compound & space group & case & functional & result \\
\hline
RuCo2Al3 & P4/mmm & neutral Al vacancy (8-fold site), 24-atom cell & DFT (r2SCAN) & average outward relaxation of the first-neighbor shell around the defect -0.031 Å; maximum host-atom displacement Δr$_{max}$ 0.063 Å \\
ordered In$_{0.5}$Ga$_{0.5}$S$_{0.25}$Se$_{0.75}$ & #6 & - & HSEsol & calculated E$_{gap}$ 1.48 eV \\